Simulation summary

Cs<sub>2</sub>KCr<sub>3</sub>Te<sub>6</sub> [C2/m, monoclinic]
functional: r2SCAN
average nearest-neighbor distance around Cs (CN = 12): 3.950 Å
average nearest-neighbor distance around K (CN = 12): 3.928 Å